Calculated properties

Co4As3PS4 in Cm by DFT (PBEsol) => V/N 14.0 Å3/atom
Y4Cd2MgZnAs4O4 in I-42m, No. 121 by DFT (r2SCAN) => V/N 18.4 Å3/atom
Ag3AsO3 in R3c, No. 161 by DFT (r2SCAN) => V/N 14.2 Å3/atom
CrAl12 in Im-3 by DFT (PBEsol) => V/N 16.0 Å3/atom